formula; space group; case; theory; remark; result
InAs; -; germanium at the indium position; a hydrogen-like model (on r2SCAN+rVV10's band mass); a hydrogen-like estimate; "defect's donor level by HSE06, below the conduction-band bottom 0.00 eV; defect's deepest level by HSE06, from the nearer band edge 0.00 eV"
SnZrO3; R-3, no. 148; chromium at the tin position; the study of a defect in HSE06 (with r2SCAN+rVV10's lattice and size correction); -; "defect's donor level by HSE06, below the conduction-band bottom 1.52 eV; defect's acceptor level by HSE06, above the valence-band top 2.21 eV; defect's deepest level by HSE06, from the nearer band edge 1.46 eV"